Computed values

When CH3C(C)C(CH2)(CH3)O adsorbed on the Ru (0001) facet is calculated with rev-vdW-DF2, the minimum adsorbate–surface C–Ru distance is 1.98 Å, the minimum adsorbate–surface O–Ru distance is 2.07 Å, the longest carbon-carbon bond length in the adsorbate is 1.55 Å and the internal C-O bond length of the adsorbate is 1.50 Å.